DFT results

Q: What does DFT (r2SCAN) give for Ni3PtSi4 [Pm, no. 6]?
A: The cell volume per atom is 12.7 A^3/atom.

Task: estimate the r2SCAN+rVV10 result for Pt3CrTe8 [C2/m].
Answer: cell volume per atom 25.5 A^3/atom

Task: estimate the r2SCAN+rVV10 result for FrKNaSb [P-3m1, no. 164].
Answer: cell volume per atom 42.1 A^3/atom

Task: estimate the DFT (r2SCAN) result for BaMnRhAs2 [I-4m2, no. 119].
Answer: cell volume per atom 21.8 A^3/atom